First-principles data

[PBEsol on HSE06 geometries] baddeleyite-type HfO2, Tc dopant on a Hf site, charge 0, spin 3/2, about C1 symmetry, nucleus: O with 1 Tc at 2.13 Å and 3 Hf at 2.15 to 2.27 Å, 2.13 Å from the atom with the most spin: ¹⁷O Fermi contact term = -3.20 MHz, axial component of the ¹⁷O hyperfine tensor, (A∥ − A_iso)/2 = 1.77 MHz, ¹⁷O quadrupolar coupling constant CQ = -1.84 MHz, local spin population from Voronoi analysis = 0.068 electrons
[HSE06] θ-Al2O3, H–N defect pair (H_{i}–N_{O}), charge -1, spin 1/2, on the O site with 3 Al at a mean 1.83 Å, about Cs symmetry, nucleus: O with 3 Al at 1.78 Å, 2.93 Å from the atom with the most spin (remark: this charge is never the stable one): ¹⁷O Fermi contact term = -125 MHz, axial component of the ¹⁷O hyperfine tensor, (A∥ − A_iso)/2 = -8.98 MHz, ¹⁷O quadrupolar coupling constant CQ = 2.94 MHz, asymmetry of the EFG tensor = 0.33, local spin population from Voronoi analysis = 0.070 electrons, atomic s spin population ρs (PAW sphere) = 0.013 electrons